Calculated properties

Compound  System  Theory  Remark  Binding energy (positive if bound) relative to a free NH radical (charge +1 before and after) [eV]
O-vacancy defect with NH added, near the a-Al2O3/a-SiO2 heterointerface  d_int = 1.2 Å (in a-Al2O3, from interface #1)  HISS  one site in one model; the passivant doesn't stay bonded at the defect; not checked against measurements  4.58